Calculated properties

DFT-r2SCAN run on (10-12) V2Nb3N6 surface (P6_3/mcm) finished: E_surf = 1.96 J m⁻²